Calculated properties

Q: What does HSE06 give for KHg2InSe4 [I222] (+3% shear strain between [100] and [010])?
A: The computed E$_g$ (direct) is 2.392 eV.

Task: estimate the MACE-MPA-0 (machine-learned potential) result for K$_3$MoO$_3$F$_3$ [R3].
Answer: isotropic shear modulus μ (Hill approximation) 13.76 GPa, Hill Young's modulus E$_H$ 34.74 GPa, elastic constant C$_{11}$ 48.16 GPa, elastic constant C$_{12}$ 19.78 GPa, elastic constant C$_{13}$ 14.23 GPa and elastic constant C$_{33}$ 32.45 GPa

Task: estimate the HSE12s result for stannite copper cadmium germanium selenide [I$\bar{4}$2m] (-0.8% uniaxial strain along [100]).
Answer: atomic volume 23.4 Å^3/atom

Q: What does HSE06 give for FrBiBr6 [R-3] (+0.75% biaxial strain in the (11-20) plane)?
A: The length of lattice vector c is 9.675 Å, the density is 4.623 g/cm3, the ⟨d$_{NN}$⟩ is 2.821 Å, the d$_{min}$(Bi–first shell) is 2.663 Å and the longest Bi bond length in the first coordination shell is 2.666 Å.

Q: What does r2SCAN give for Zr4NiSn [I422] (on the lattice of Zr4NiGe)?
A: The ⟨d$_{NN}$⟩ is 2.782 Å and the mean distance between the tin site and the 10 closest atoms is 2.799 Å.

Task: estimate the r2SCAN result for GaAlP$_2$ [P3m1] (+2.4% shear strain between [1-100] and [0001]) (remark: without LO-TO splitting).
Answer: top zone-centre optical mode 444 cm-1

Q: What does PBEsol+D3(BJ) give for Sn$_4$Te$_5$ [I4/m]?
A: The DOS within ~0.2 eV of E$_F$ is 0.514 states/eV per atom.

Q: What does PBEsol give for RbLaSe$_2$ [R$\bar{3}$m]?
A: The lowest optical phonon frequency at Γ (imaginary shown as negative) is 66.45 cm-1, the average lattice thermal conductivity at 300 K is 2.465 W/(m K), the κ$_L$ (⊥ c, 300 K) is 2.953 W/(m K), the lattice thermal conductivity κ$_L$ along c at 300 K is 1.490 W/(m K) and the directionally averaged lattice thermal conductivity at 300 K without isotope scattering is 2.492 W/(m K).

Task: estimate the PBEsol result for AlZr2Au3 [P4/mmm] (on the lattice of MgZr2Au3).
Answer: ab-plane electron-phonon resistivity at 300 K 18.82 micro-ohm cm, phonon-limited electrical resistivity ρ$_c$ at 300 K 28.29 micro-ohm cm, total EPC strength λ 0.665 and conduction-electron mean free path at 300 K 4.800 nm

Q: What does LDA give for GaAlB2As2P2 [Pm]?
A: The compression modulus is 103 GPa.

Q: What does r2SCAN give for Nb$_5$Mo [Cmmm] (-2.4% uniaxial strain along [010])?
A: The cell parameter a is 4.725 Å, the b is 13.58 Å, the length of lattice vector c is 3.281 Å, the density is 8.839 g/cm3, the ⟨d$_{NN}$⟩ is 2.771 Å and the d$_{min}$(Mo–first shell) is 2.739 Å.

Task: estimate the PBEsol+U result for Ba$_2$MgCrO$_6$ [I4/mmm] (on the lattice of Sr2MgCrO6).
Answer: computed E$_g$ (direct) 0.733 eV

Q: What does optB88-vdW give for La$_2$Ti$_4$Pd$_3$Rh [Amm2]?
A: The DOS within ~0.4 eV of E$_F$ is 0.999 states/eV per atom.

Task: estimate the PET-MAD-S 1.6 (machine-learned potential) result for In3AlPAs3 [Pmm2] (at 1 GPa).
Answer: lowest optical phonon frequency at Γ (imaginary shown as negative) 50.57 cm-1

Task: estimate the PBEsol result for SrTaF$_7$ [P2$_1$/m].
Answer: atomic volume 13.1 Å^3/atom

Q: What does RPA@r2SCAN give for AuNa$_2$Ag [I$\bar{4}$m2] (remark: doubtful: it includes the strain energy of another functional's geometry)?
A: The energy relative to the composition-weighted average of AuAg$_3$ and AuNa$_3$ in their I4/mmm forms is -4.466 meV atom⁻¹.